compound, space group, case, method, remark, result
HfIr3, -, "slab cut parallel to the (111) plane, thickness of about 9 Å, with substitution of the outermost Hf by Zr", PBE, -, DOS near EF (about ±0.2 eV) 1.097 states/eV per atom
cubic NiAsSe, P213, "(0 0 1) facet, slab thickness = 11.8 Å", r2SCAN, -, DOS near EF (about ±0.2 eV) 0.460 states/eV per atom
WMoN2, Imm2, "(100) surface, 8.5 Å film", PBEsol, -, DOS near EF (about ±0.2 eV) 0.563 states/eV per atom
CoNi2Si6, Immm, -, LDA, -, DOS near EF (about ±0.2 eV) 0.151 states/eV per atom
trigonal CSi3, P3m1, -, WC, -, DOS near EF (about ±0.2 eV) 0.218 states/eV per atom; average Fermi velocity 4.890 10⁵ m/s
HfTaSe4, C2/m, -, r2SCAN+SOC, -, DOS near EF (about ±0.2 eV) 0.340 states/eV per atom
tetragonal LaIrSi3, I4mm, -, PBE, -, DOS near EF (about ±0.2 eV) 0.324 states/eV per atom
Heusler VCo2Sn, -, "(1 1 0) facet, slab thickness = 4.3 Å", RPBE, doubtful, DOS near EF (about ±0.2 eV) 1.044 states/eV per atom; spin polarization near EF 8.22 %; largest local magnetic moment (spin contribution) 0.746 μ_B
titanium (Ti), -, "slab cut parallel to the (10-10) plane, thickness: approx. 11 Å", PBE, -, DOS near EF (about ±0.2 eV) 1.333 states/eV per atom
TaWGe2Si2, Amm2, "(010) surface, 9.3 Å film", PBEsol, -, DOS near EF (about ±0.2 eV) 0.594 states/eV per atom
LuAuSn, F-43m, -, PBE, -, DOS near EF (about ±0.2 eV) 0.082 states/eV per atom
FeB-type hafnium monosilicide, Pnma, "(1 0 0) facet, slab thickness = 6.8 Å", PBEsol, doubtful, DOS near EF (about ±0.2 eV) 0.479 states/eV per atom
CeHfN2, -, "slab cut parallel to the (110) plane, ~7 Å thick ({100} of the parent cubic lattice), outermost Ce replaced by Lu", PBEsol, -, DOS near EF (about ±0.2 eV) 0.360 states/eV per atom
nickel diarsenide (NiAs2), -, "slab cut parallel to the (001) plane, thickness of about 9 Å, with substitution of the outermost Ni by Fe", PBEsol, -, DOS near EF (about ±0.2 eV) 0.563 states/eV per atom; spin polarization near EF -6.45 %; largest local magnetic moment (spin contribution) 1.293 μ_B
Ti2Ni2GeSi, Pmn21, "(100) surface, 7.3 Å film", PBEsol, -, DOS near EF (about ±0.2 eV) 0.986 states/eV per atom
B2 BeCo, -, "(1 1 0) facet, slab thickness = 3.6 Å", PBEsol, -, DOS near EF (about ±0.2 eV) 1.262 states/eV per atom; spin polarization near EF -67.86 %; largest local magnetic moment (spin contribution) 1.060 μ_B
orthorhombic indium monoantimonide (InSb), Imm2, "(1 0 0) facet, slab thickness = 11.2 Å", PBEsol, doubtful, DOS near EF (about ±0.2 eV) 0.442 states/eV per atom
SrCdSi3, I4mm, "(100) surface, 7.0 Å film", revPBE+D3(BJ), doubtful, DOS near EF (about ±0.2 eV) 0.353 states/eV per atom
orthorhombic W2Si3Ge, Amm2, "(0 1 0) facet, slab thickness = 6.9 Å", LDA, doubtful, DOS near EF (about ±0.2 eV) 0.638 states/eV per atom
hexagonal CoCu, P-6m2, "(11-20) facet, slab thickness = 6.1 Å", RPBE, -, DOS near EF (about ±0.2 eV) 1.047 states/eV per atom; spin polarization near EF -73.17 %; largest local magnetic moment (spin contribution) 1.847 μ_B
L10 CoNi, -, "(1 1 0) facet, slab thickness = 5.1 Å", PBEsol, -, DOS near EF (about ±0.2 eV) 1.544 states/eV per atom; spin polarization near EF -82.72 %; largest local magnetic moment (spin contribution) 1.903 μ_B
SrTiNi2Sb2, R3m, -, LDA, -, DOS near EF (about ±0.2 eV) 0.315 states/eV per atom
tetragonal tungsten silicide, I4/mmm, "(1 0 1) facet, slab thickness = 14.9 Å", AM05, -, DOS near EF (about ±0.2 eV) 0.371 states/eV per atom
trigonal InGaBi2, P3m1, -, PBE, doubtful, DOS near EF (about ±0.2 eV) 0.098 states/eV per atom